Calculated properties

formula & space group & functional & formation energy from the elements [eV atom⁻¹] \\
\hline
Pd$_{10}$Mn$_{9}$Ge$_{8}$ & #160 & DFT (r2SCAN) & -0.40 \\
sodium digermanate & #46 & DFT (r2SCAN) & -1.82 \\
Ti$_{3}$CH$_{2}$ & #160 & DFT (r2SCAN) & -0.64 \\
In$_{4}$Y$_{2}$O$_{9}$ & #165 & DFT (r2SCAN) & -2.48 \\